Computed values

Compound & Space group & System & Functional & Remark & Result \\
\hline
two-layer pseudowollastonite (CaSiO$_3$) & - & (10$\bar{1}$)-oriented surface, atoms: as cut, against: GaN & band alignment (HSE06, as a correction to r2SCAN) & - & HSE06 conduction band offset relative to GaN 0.89 eV; HSE06 hole injection barrier from GaN 2.45 eV; HSE06 limiting barrier height for carriers from GaN 0.89 eV \\
(010) Sr$_4$LaO(BO$_3$)$_3$ surface & No. 8 & - & band alignment (HSE06, as a correction to r2SCAN) & from the mean of two faces 0.4 eV apart; a learned potential puts a cut that couldn't be used 0.28 J/m² lower & HSE06 conduction band offset relative to GaN 2.75 eV; HSE06 hole injection barrier from GaN -0.23 eV; limiting band-offset barrier for carriers from GaN at the most stable face (HSE06) -0.23 eV \\
(101) lambda-LaBO$_3$ surface & - & - & band alignment (HSE06, as a correction to r2SCAN) & - & HSE06 conduction band offset relative to GaN 3.23 eV; HSE06 hole injection barrier from GaN 0.24 eV; limiting band-offset barrier for carriers from GaN at the most stable face (HSE06) 0.24 eV \\
(011) LaY$_7$O$_{12}$ surface & No. 15 & - & band alignment (HSE06, as a correction to r2SCAN) & - & HSE06 conduction band offset relative to GaN 2.12 eV; HSE06 hole injection barrier from GaN 0.29 eV; limiting band-offset barrier for carriers from GaN at the most stable face (HSE06) 0.29 eV \\
(010) SrNb$_2$O$_4$ surface & No. 57 & - & band alignment (HSE06, as a correction to r2SCAN) & - & HSE06 conduction band offset relative to GaN 2.93 eV; HSE06 hole injection barrier from GaN -4.27 eV; limiting band-offset barrier for carriers from GaN at the most stable face (HSE06) -4.27 eV \\
Sr2LaSbO6 & P21/c & (001) surface & band alignment (HSE06, as a correction to r2SCAN) & edges about 1.0 eV deeper on a face of like energy & HSE06 conduction band offset relative to GaN 3.15 eV; HSE06 hole injection barrier from GaN -0.76 eV; limiting band-offset barrier for carriers from GaN at the most stable face (HSE06) -0.76 eV \\
(100) zircon-type ScAsO$_4$ surface & No. 141 & - & band alignment (HSE06, as a correction to r2SCAN) & - & HSE06 conduction band offset relative to GaN 0.02 eV; HSE06 hole injection barrier from GaN 2.87 eV; limiting band-offset barrier for carriers from GaN at the most stable face (HSE06) 0.02 eV \\
(110) thortveitite-type Cd$_2$V$_2$O$_7$ surface & - & - & band alignment (HSE06, as a correction to r2SCAN) & - & HSE06 conduction band offset relative to GaN -0.83 eV; HSE06 hole injection barrier from GaN 1.73 eV; limiting band-offset barrier for carriers from GaN at the most stable face (HSE06) -0.83 eV \\
(10$\bar{1}$1) β-LaSc$_3$(BO$_3$)$_4$ surface & - & - & band alignment (HSE06, as a correction to r2SCAN) & - & HSE06 conduction band offset relative to GaN 1.88 eV; HSE06 hole injection barrier from GaN 1.31 eV; limiting band-offset barrier for carriers from GaN at the most stable face (HSE06) 1.31 eV \\
Ca4LaO(BO3)3 & Cm & (010) surface & band alignment (HSE06, as a correction to r2SCAN) & a learned potential puts a cut that couldn't be used 0.30 J/m² lower & HSE06 conduction band offset relative to GaN 2.76 eV; HSE06 hole injection barrier from GaN 0.11 eV; limiting band-offset barrier for carriers from GaN at the most stable face (HSE06) 0.11 eV \\
(11$\bar{2}$0) delafossite AgScO$_2$ surface & - & against: GaN & band alignment (HSE06, as a correction to r2SCAN) & - & HSE06 conduction band offset relative to GaN 1.21 eV; HSE06 hole injection barrier from GaN -0.86 eV; HSE06 limiting barrier height for carriers from GaN -0.86 eV \\
(010) TbMg$_4$O(BO$_3$)$_3$ surface & No. 8 & - & band alignment (HSE06, as a correction to r2SCAN) & from the mean of two faces 0.9 eV apart; a learned potential puts a cut that couldn't be used 0.34 J/m² lower; the crystal distorts in a learned potential; 4f levels left out & HSE06 conduction band offset relative to GaN 1.19 eV; HSE06 hole injection barrier from GaN 1.50 eV; limiting band-offset barrier for carriers from GaN at the most stable face (HSE06) 1.19 eV \\